## C12H20BPSi (P21)
r2SCAN+rVV10 results
Vzz at the P nucleus: -7.53 ×10²¹ V/m²
η of the EFG at P: 0.02

## orthorhombic FePd₈Al₂ (Immm)
r2SCAN meta-GGA results
maximum local spin magnetic moment μ_spin within a sphere: 3.54 μB

## tetragonal Ni₄FeS₄ (I-42m)
r2SCAN meta-GGA results
atomic volume: 14.9 Å³/atom

## hexagonal Yb₅Sn₃ (P6₃/mcm)
r2SCAN meta-GGA results
theoretical band gap Eg: 0.00 eV